LuGaO₃ (R3̄) by Boltzmann equation in r2SCAN -> fraction of the phonon thermal conductivity carried by interband tunneling at 300 K (r2SCAN BTE) 5.80 %, r2SCAN Boltzmann-transport lattice thermal conductivity anisotropy (highest/lowest direction) at 300 K 1.08, minimum principal component of κ_ph(300 K) from the BTE at the r²SCAN level 6.74 W m-1 K-1, mean relative phonon linewidth at 300 K (BTE, r2SCAN) 2.72 %, avg. lattice thermal conductivity (LTC) at 300 K with the r2SCAN meta-GGA 6.9 W m-1 K-1
TiTe5 (Cmcm) by r2SCAN+rVV10 -> shear modulus μ 11 GPa, Young modulus 30 GPa
In2Ga2SnTe4 (C2) by r2SCAN+rVV10 -> net spin moment 0.0 μB per atom
BaBe₂As₂ (P3̄m1) by r2SCAN meta-GGA -> net spin moment 0.0 μB per atom
InMoN₂ (P3m1) by DFT (PBEsol) -> calculated density 7.75 g cm⁻³, formation energy ΔE_cp relative to the most competing phases 38 meV atom⁻¹, N(E_F) 0.33 per eV per atom
AgCuVO4 (Pnma) by r2SCAN+U -> shear modulus μ 33 GPa, Young modulus 90 GPa
CsGaP₂ (P2₁2₁2₁) by r2SCAN meta-GGA -> lattice thermal conductivity along the a axis at 300 K from the Boltzmann transport equation with r2SCAN 1.78 W m-1 K-1, lattice contribution to the thermal conductivity along b at 300 K (Boltzmann transport, r2SCAN meta-GGA) 1.88 W m-1 K-1, c-axis phonon thermal conductivity κ_ph at T = 300 K (Boltzmann transport equation, r²SCAN meta-GGA) 0.63 W m-1 K-1, phonon MFP at 50% of cumulative κ_L at 300 K from the Boltzmann transport equation with r2SCAN 9.3 nm, mean κ_lat at 300 K with no phonon–isotope scattering (r2SCAN phonon BTE) 1.44 W m-1 K-1, τ_4ph⁻¹/τ_tot⁻¹ for heat-carrying modes (r2SCAN-BTE, T = 300 K) 7.4 %
Au3MoTe3 (Pm) by DFT (PBEsol) -> calculated density 11.39 g cm⁻³, formation energy ΔE_cp relative to the most competing phases 143 meV atom⁻¹, N(E_F) 0.25 per eV per atom
NiGa₄Al₅ (P4/mmm) by r2SCAN meta-GGA -> net spin moment 0.0 μB per atom
NdAlO₃ perovskite (R3̄c) by HSE06 hybrid DFT (remark: 4f levels left out) -> calculated E_g 5.7 eV
Al₂Te₃ (P3₁) by HSE06 hybrid DFT -> V/N 32 A^3/atom
HgZn₂Te₃ (Cc) by HSE06 hybrid DFT -> calculated E_g 1.3 eV